Task: estimate the r2SCAN+rVV10 shifted to the HSE06 gap result for RbAgNpTe₃ in Cmcm, No. 63.
Answer: n∞ 2.83, ion-clamped dielectric constant 8.00, index of refraction n for 589 nm light 2.92, long-wavelength refractive-index anisotropy 0.397, birefringence value (Δn) at λ = 589 nm 0.531 and photon energy hν at the 1 per micron onset of direct absorption 1.56 eV

Q: What does r2SCAN+rVV10 shifted to the HSE06 gap give for Ag₃CuIn₄Te₈ in P4̄, No. 81?
A: The n∞ is 3.07, the ion-clamped dielectric constant is 9.44, the index of refraction n for 589 nm light is 3.77, the long-wavelength refractive-index anisotropy is 0.018, the birefringence value (Δn) at λ = 589 nm is 0.066 and the photon energy hν at the 1 per micron onset of direct absorption is 1.03 eV.

Task: estimate the r2SCAN shifted to the HSE06 gap result for Y₃Ag₃TeS₈ in R3̄m, No. 166.
Answer: n∞ 2.76, ion-clamped dielectric constant 7.59, index of refraction n for 589 nm light 3.09, long-wavelength refractive-index anisotropy 0.210, birefringence value (Δn) at λ = 589 nm 0.364 and photon energy hν at the 1 per micron onset of direct absorption 2.29 eV

Q: What does r2SCAN shifted to the HSE06 gap give for K₂Be(SO₄)₂·2H₂O in P2₁/c, No. 14?
A: The n∞ is 1.50, the ion-clamped dielectric constant is 2.25, the index of refraction n for 589 nm light is 1.51, the long-wavelength refractive-index anisotropy is 0.008, the birefringence value (Δn) at λ = 589 nm is 0.009 and the constringence is 89.

Task: estimate the r2SCAN shifted to the HSE06 gap result for K₃YU₂O₉ in P3̄m1, No. 164.
Answer: n∞ 1.98, ion-clamped dielectric constant 3.92, index of refraction n for 589 nm light 2.04, long-wavelength refractive-index anisotropy 0.007, birefringence value (Δn) at λ = 589 nm 0.009 and constringence 24

Q: What does r2SCAN shifted to the HSE06 gap give for Fr₄KLiGa₂F₁₂ in R3̄m, No. 166?
A: The n∞ is 1.53, the ion-clamped dielectric constant is 2.33, the index of refraction n for 589 nm light is 1.53, the long-wavelength refractive-index anisotropy is 0.000, the birefringence value (Δn) at λ = 589 nm is 0.000 and the constringence is 90.

Task: estimate the r2SCAN shifted to the HSE06 gap result for CsNaPbF₆ in P312, No. 149.
Answer: n∞ 1.43, ion-clamped dielectric constant 2.04, index of refraction n for 589 nm light 1.44, long-wavelength refractive-index anisotropy 0.004, birefringence value (Δn) at λ = 589 nm 0.004 and constringence 49

Task: estimate the r2SCAN shifted to the HSE06 gap result for FrLi₃Cl₄ in Cmcm, No. 63.
Answer: n∞ 1.67, ion-clamped dielectric constant 2.80, index of refraction n for 589 nm light 1.69, long-wavelength refractive-index anisotropy 0.013, birefringence value (Δn) at λ = 589 nm 0.014 and constringence 50

Q: What does r2SCAN+U shifted to the HSE06 gap give for Ba2Mo3O10 in C2/m?
A: The n∞ is 2.48, the ion-clamped dielectric constant is 6.16, the index of refraction n for 589 nm light is 2.45, the long-wavelength refractive-index anisotropy is 0.212, the birefringence value (Δn) at λ = 589 nm is 0.387 and the photon energy hν at the 1 per micron onset of direct absorption is 1.43 eV.

Task: estimate the r2SCAN+U shifted to the HSE06 gap result for Tl2NiCl3F in Immm.
Answer: n∞ 2.02, ion-clamped dielectric constant 4.09, index of refraction n for 589 nm light 2.09, long-wavelength refractive-index anisotropy 0.053, birefringence value (Δn) at λ = 589 nm 0.058 and constringence 21

Task: estimate the r2SCAN shifted to the HSE06 gap result for CsSiH₅ in Imma, No. 74.
Answer: n∞ 1.79, ion-clamped dielectric constant 3.21, index of refraction n for 589 nm light 1.85, long-wavelength refractive-index anisotropy 0.122, birefringence value (Δn) at λ = 589 nm 0.153 and constringence 18

Task: estimate the r2SCAN+rVV10 shifted to the HSE06 gap result for CsRe₃Se₄Br₂ in P2₁/c, No. 14.
Answer: n∞ 2.71, ion-clamped dielectric constant 7.36, index of refraction n for 589 nm light 3.02, long-wavelength refractive-index anisotropy 0.160, birefringence value (Δn) at λ = 589 nm 0.311 and photon energy hν at the 1 per micron onset of direct absorption 2.41 eV

Task: estimate the r2SCAN+rVV10 shifted to the HSE06 gap result for CsBBr₃ in Pnnm, No. 58.
Answer: n∞ 1.82, ion-clamped dielectric constant 3.30, index of refraction n for 589 nm light 1.85, long-wavelength refractive-index anisotropy 0.067, birefringence value (Δn) at λ = 589 nm 0.072 and constringence 37

Task: estimate the r2SCAN+rVV10 shifted to the HSE06 gap result for Cs₂PO₄ in P2₁/m, No. 11.
Answer: n∞ 1.78, ion-clamped dielectric constant 3.16, index of refraction n for 589 nm light 1.60, long-wavelength refractive-index anisotropy 0.256, birefringence value (Δn) at λ = 589 nm 0.164 and photon energy hν at the 1 per micron onset of direct absorption 1.30 eV

Q: What does r2SCAN shifted to the HSE06 gap give for LiSb₃O₈ in P2₁/c, No. 14?
A: The n∞ is 1.93, the ion-clamped dielectric constant is 3.73, the index of refraction n for 589 nm light is 1.97, the long-wavelength refractive-index anisotropy is 0.082, the birefringence value (Δn) at λ = 589 nm is 0.080 and the constringence is 31.

Task: estimate the r2SCAN shifted to the HSE06 gap result for Cs3SbF6 in R3.
Answer: n∞ 1.57, ion-clamped dielectric constant 2.46, index of refraction n for 589 nm light 1.59, long-wavelength refractive-index anisotropy 0.018, birefringence value (Δn) at λ = 589 nm 0.020 and constringence 44